[HSE06 ΔSCF on r2SCAN geometries] amorphous In-Ga-Zn-O (In:Ga:Zn = 1:3:6), O atom (neighbours Zn at 1.86 Å (which has 3 O), Zn at 2.00 Å (4 O), Zn at 2.03 Å (4 O), In at 2.17 Å (5 O); 2.91 Å from the defect) at an O vacancy holding one H (charge +1; as H on metal; the missing O was bonded to 1 In and 2 Zn; nearest metals Zn at 1.9 Å, In at 2.1 Å, Zn at 2.4 Å, Zn at 3.0 Å and Zn at 3.0 Å) (remark: not checked against measurements; a learned potential made the glass; without the cell's charged background, about 0.2 eV higher per unit of positive charge): O 1s core-level shift (CLS) from the mean O binding energy in the pristine film = 0.61 eV
[HSE06 ΔSCF on r2SCAN geometries] anatase TiO2 (I41/amd), F on O's site, charge +1, atom: O with 3 Ti at 1.82 to 2.03 Å, 3.8 Å from the defect (remark: such values missed their lab check): O 1s BE shift vs. pristine crystal = 0.41 eV
[LAK ΔSCF on r2SCAN geometries] amorphous InGaZnO4, O atom (neighbours Zn at 1.99 Å (which has 4 O), In at 2.15 Å (4 O), In at 2.18 Å (5 O), In at 2.34 Å (6 O); 1.94 Å from the defect) at an O vacancy (charge +2; the missing O was bonded to 2 In and 2 Zn; nearest metals Zn at 2.0 Å, In at 2.2 Å, In at 2.5 Å, Zn at 2.6 Å and Ga at 3.1 Å) (remark: not checked against measurements; a learned potential made the glass; includes a lasting rearrangement of the glass; without the cell's charged background, about 0.2 eV higher per unit of positive charge): O 1s core-level shift (CLS) from the mean O binding energy in the pristine film = 0.34 eV
[HSE06 ΔSCF] m-phase HfO2(001) on an amorphous SiO2 layer, O atom (bonded to 4 Hf at 2.12 to 2.63 Å; 2.6 Å from the defect's centre; 2.6 Å into the monoclinic HfO2 from the interface) at an O vacancy (charge -1; spin moment 1 μB; 1.5 Å into the monoclinic HfO2 from the interface) in a stack (remark: atoms' shifts narrowly missed their lab check; one small model of the interface; the mean of any spin-split line): O 1s binding energy shift with respect to the average peak position within the monoclinic HfO2 without the defect = -0.08 eV
[r2SCAN ΔSCF] amorphous In-Ga-Zn-O (In:Ga:Zn = 10:1:1), O atom (neighbours In at 2.05 Å (which has 5 O), In at 2.17 Å (5 O), In at 2.18 Å (6 O), In at 2.26 Å (6 O); 3.9 Å from the defect) at interstitial H (charge -1; as H on metal; nearest metals In at 1.8 Å, In at 1.9 Å, Ga at 3.1 Å, Ga at 3.3 Å and In at 3.3 Å) (remark: not checked against measurements; a learned potential made the glass; usually not the lowest form at this charge; includes a lasting rearrangement of the glass; without the cell's charged background, about 0.2 eV higher per unit of positive charge): O 1s core-level shift (CLS) from the mean O binding energy in the pristine film = 0.16 eV
[r2SCAN ΔSCF] amorphous Ga-Zn-O with Ga:Zn = 1:2, O atom (neighbours Ga at 1.86 Å (which has 4 O), Ga at 1.88 Å (4 O), Zn at 2.02 Å (4 O); 3.78 Å from the defect) at an O vacancy (charge 0; the missing O was bonded to 1 Ga and 2 Zn; nearest metals Zn at 1.4 Å, Ga at 1.5 Å, Zn at 2.2 Å, Ga at 3.2 Å and Ga at 3.5 Å) (remark: not checked against measurements; a learned potential made the glass): O 1s core-level shift (CLS) from the mean O binding energy in the pristine film = 0.51 eV
[HSE06 ΔSCF] Al2O3/SiO2 on Si(001), O atom (bonded to 2 Si at 1.61 to 1.67 Å with an angle of 139°; 1.6 Å from the defect's centre; at the Si/SiO2 interface at the channel's lower face) at a Si dangling bond (backed by two Si and one O) (charge +1; 0.9 Å into the Si from the Si/SiO2 interface at the channel's lower face) in a stack (remark: atoms' shifts narrowly missed their lab check; one small model of the interface): O 1s chemical shift relative to the same atom in the absence of the defect = 0.88 eV
[HSE06 ΔSCF on r2SCAN geometries] rutile SnO2 (P42/mnm), Si on Sn's site, charge 0, atom: O with 1 Si at 1.88 Å and 2 Sn at 2.11 Å, 1.9 Å from the defect (remark: such values missed their lab check): O 1s BE shift vs. pristine crystal = -0.13 eV